Simulation summary

HSE06 hybrid DFT predicts that neutral interstitial N in Al₆P₅N (space group No. 157) (36-atom host supercell) has a calculated widest gap near the Fermi level of 1.296 eV, a calculated gap between filled and empty levels of 1.296 eV, a net spin moment of the cell of 1 μB and a largest spin moment on one atom of 0.281 μB.
DFT (PBE) gives a (101̄0)-oriented LaNiZn surface (space group No. 189) (thickness t = 6.2 Å) a density of states within about 0.2 eV of the Fermi level of 0.942 states/eV per atom.
DFT (PBE) predicts that a (112̄0)-oriented ordered In₀.₈Al₀.₂P₀.₄As₀.₆ surface (space group No. 160) (thickness t = 4.2 Å) has an ionization energy of 5.34 eV.
PBE+D3(BJ) gives a 2D sheet of ordered Mg₀.₅Hg₀.₅I₂ (space group No. 11) (layer number N = 1) an electron effective mass of 0.47 electron masses.
rSCAN predicts that the (11-20) surface of GaAlAsSb (space group R3m) (10.5 Å film) has an ionization energy of 5.10 eV.
DFT-LDA predicts that a sheet of WSSe (space group Cm) (1 layer) (remark: doubtful) has an ionization energy of 6.02 eV.
PBE+D3(BJ) gives Sn4Ge9Si3 (space group P3m1) (remark: doubtful: it includes the strain energy of another functional's geometry) a formation energy of 0.09 eV per atom.
DFT (PBE) gives a (110)-oriented IrPtAl₂ surface (space group No. 123) (thickness t = 6.1 Å) a density of states within about 0.2 eV of the Fermi level of 0.604 states/eV per atom.
LDA+U predicts that ZrSnO₄ (space group No. 141) has a volume of 12.9 Å³ per atom.
DFT (PBE) gives Mg₃Sn (space group No. 65) a volume of 23.3 Å³ per atom.
DFT (PBE) gives Pt-site Ir (next to 4 Co and 8 Cu) in Co₃Pt₂Cu₃ (space group No. 115) (25% Ir-doped) a lattice constant a of 3.709 Å, a lattice constant c of 7.318 Å, a mean distance from the doped site to its 12 nearest neighbours of 2.610 Å and a change in volume per atom of -0.452 %.
DFT-LDA predicts that neutral O in an interstitial position in Co₃NiSi₈ (space group No. 139) (24-atom host supercell) has a density of states within about 0.4 eV of the Fermi level of 0.208 states/eV per atom.
PBE+D3(BJ) gives neutral interstitial Ga in SrGa₂Al₂ (space group No. 44) (25 atoms per supercell, pure elements as reference) (remark: doubtful: it includes the strain energy of another functional's geometry) a formation energy of 2.14 eV.
HSE06@PBE gives a (112̄0)-oriented ordered Mg₀.₅Zn₀.₅O surface (space group No. 156) (thickness t = 8.2 Å) an electron affinity of 3.42 eV.
PET-OMat-S (machine-learned potential) gives a neutral Te vacancy defect (site 4 of 4) in ordered W₀.₂₅Mo₀.₇₅Te₂ (space group No. 187) (36 atoms per supercell, pure elements as reference) (remark: doubtful: it includes the strain energy of another functional's geometry) a formation energy of 2.07 eV.
r2SCAN meta-GGA predicts that Si-site Al in TiGeSi (space group No. 43) (1 of 12 replaced) has a density of states within about 0.4 eV of the Fermi level of 0.355 states/eV per atom.
DFT (PBE) predicts that neutral O in an interstitial position in CaRh₂ (space group No. 227) (24-atom host supercell) has a density of states within about 0.4 eV of the Fermi level of 0.874 states/eV per atom.
r2SCAN+D4 predicts that a (112̄0)-oriented wurtzite BeO surface (thickness t = 10.8 Å) has an electron affinity of 0.86 eV. Experiment gives BeO (P63mc) an electron affinity of 1.5 eV.
EAM (force field) predicts that PdNi (space group No. 59) has a bulk modulus of 158 GPa.
r2SCAN+rVV10 predicts that a 2D sheet of LaYGeI₂ (space group No. 160) (2 monolayers) (remark: doubtful) has an ionization energy of 4.58 eV.
DFT (PBEsol) predicts that ordered Tl₂CTe₀.₅Se₀.₂₅S₀.₂₅ (space group No. 160) has a volume of 25.0 Å³ per atom.
DFT (PBE) gives Zn-site Ni (site 2 of 2) in ordered Mg₀.₂₅Zn₀.₇₅O (space group No. 115) (1 of 12 replaced) a net spin moment of the cell of 2.032 μB and a largest spin moment on one atom of 1.544 μB.
SevenNet-0+D3(BJ) (machine-learned potential) predicts that InAlO₃ (space group No. 8) has a bulk modulus of 103 GPa.
DFT (PBEsol) gives ordered Hg₀.₄Zn₀.₆Te₀.₄S₀.₂Se₀.₄ (space group No. 8) (remark: doubtful: it includes the strain energy of another functional's geometry) an energy of mixing from Hg2Zn3S3Se2 and Hg2Zn3Te3Se2 in the R3m structure of 15.03 meV/atom.